Computed values

| crystal | space group | case | functional | remark | result | measured |
|---|---|---|---|---|---|---|
| EuPd₂Ge₂ | P4/nmm, #129 | (110) in-plane biaxial strain of -1.5% | PBE | - | highest spin moment of any atom 6.483 μB; energy difference ΔE with respect to the unstrained lattice 2.781 meV atom⁻¹; average in-plane normal stress (+ tensile, − compressive) -1.305 GPa | - |
| manganese phosphorus trisulfide | - | two-dimensional (2D) nanosheet | HSE06 | not the ground state | highest spin moment of any atom 4.434 μB | - |
| Ca₂TiMoO₆ | I4/m, #87 | - | PBE | doubtful | highest spin moment of any atom 0.230 μB | - |
| CdCrMnO₄ | C2/c, #15 | [100]–[010] shear strain: +1.8% | PBEsol | - | highest spin moment of any atom 3.542 μB; energy difference ΔE with respect to the unstrained lattice 0.705 meV atom⁻¹; shear stress σs 1.098 GPa | - |
| Na₂CoMo₂O₈ | P-1, #2 | - | PBE+U | - | highest spin moment of any atom 2.720 μB | - |
| CuFeC2O6 | R-3 | -1.5% biaxial strain in the (0001) plane | PBE+D2 | - | highest spin moment of any atom 3.680 μB | - |
| rhombohedral bismuth ferrite | - | at p = 7.5 GPa | r2SCAN | - | highest spin moment of any atom 3.713 μB | BiFeO3 (R3c) at ambient pressure: ordered moment 3.8 μB (for Fe, approximate) |
| Bi2FeAlO6 | R3 | +1.5% biaxial strain in the (0001) plane | PBE | - | highest spin moment of any atom 3.952 μB; energy difference ΔE with respect to the unstrained lattice 4.880 meV atom⁻¹; average in-plane normal stress (+ tensile, − compressive) 4.477 GPa | - |
| Li₂MnVO₅ | P4/nmm, #129 | - | r2SCAN | - | highest spin moment of any atom 3.730 μB | - |
| HgV2P4O14 | P-1 | -3% biaxial strain in the (010) plane | PBE | - | highest spin moment of any atom 1.428 μB | - |
| Sr₃MgCoO₆ | R-3c, #167 | FM state | PBE+U | - | highest spin moment of any atom 3.243 μB | - |
| NaGdO₂ | I4₁/amd, #141 | biaxially strained by +3% in the (001) plane, cell otherwise fixed | LDA+U | - | highest spin moment of any atom 6.863 μB | - |
| defect chalcopyrite manganese thiogallate | - | FM state | rSCAN | - | highest spin moment of any atom 4.303 μB | - |
| CuCrVO₄ | Imma, #74 | - | r2SCAN | - | highest spin moment of any atom 3.580 μB | - |
| CdNiCr₂O₆ | P1, #1 | - | PBE+U | - | highest spin moment of any atom 2.280 μB | - |
| BaSrMn₂O₆ | P-6m2, #187 | FM state | PBEsol+U | - | highest spin moment of any atom 2.958 μB | - |
| Mn4O3S3 | R32 | - | PBE | - | highest spin moment of any atom 3.865 μB | - |
| lacunar spinel Mo₄AlS₈ | F-43m, #216 | at p = 4.5 GPa | LDA | doubtful: the smearing may have much effect on the result | highest spin moment of any atom 0.000 μB | - |
| La₂MnAlO₆ | P4/mmm, #123 | at p = 4 GPa | HSE06 | - | highest spin moment of any atom 3.339 μB | - |
| VCr₇Co₄As₁₂ | Pm, #6 | - | PBE | - | highest spin moment of any atom 2.430 μB | - |
| MgCuO₂ | P-6m2, #187 | - | WC | doubtful | highest spin moment of any atom 0.001 μB | - |
| MnNBr | P-6m2, #187 | - | r2SCANh | not the ground state | highest spin moment of any atom 4.504 μB | - |
| Ag2CoGe2O6 | Fdd2 | - | r2SCAN | - | highest spin moment of any atom 2.630 μB | - |
| CdCl2-type cobalt chloride | - | -1.6% strain applied along the [11-20] axis | rVV10 | - | highest spin moment of any atom 2.502 μB; energy difference ΔE with respect to the unstrained lattice 0.937 meV atom⁻¹; uniaxial stress (+ tensile, − compressive) -0.908 GPa | unstrained CoCl2 (rhombohedral, R-3m): ordered moment 3.1 μB (for Co, neutron diffraction) |
| InFe₃O₆ | R3, #146 | (0001) in-plane biaxial strain of +3% | PBEsol | - | highest spin moment of any atom 3.793 μB; average in-plane normal stress (+ tensile, − compressive) 9.530 GPa | - |
| InBiCr₂O₆ | R3, #146 | - | HSE06 | - | highest spin moment of any atom 2.912 μB | - |
| Ni₂BiGaO₅ | Cmcm, #63 | - | PBE+U | - | highest spin moment of any atom 1.800 μB | - |
| manganese aluminate spinel | Fd-3m, #227 | - | PBEsol | not the ground state | highest spin moment of any atom 4.277 μB | ordered moment 3.3 μB (spinel, for Mn, neutron diffraction) |
| Ag3CoF6 | R-3 | - | r2SCAN | - | highest spin moment of any atom 3.160 μB | - |
| Lu₃FeB₇ | Cmcm, #63 | - | PBE | - | highest spin moment of any atom 0.000 μB | - |
| Na₂CeTe₂F | Cmmm, #65 | - | PBE | - | highest spin moment of any atom 0.998 μB | - |
| CoBr2 | P-3m1 | - | LDA | - | highest spin moment of any atom 2.317 μB; polycrystalline shear modulus in the Voigt-Reuss-Hill approximation 15.61 GPa; E_Hill 40.50 GPa; C11 77.69 GPa; C12 34.50 GPa; C13 16.22 GPa | ordered moment 2.8 μB (hexagonal, for Co, neutron diffraction) |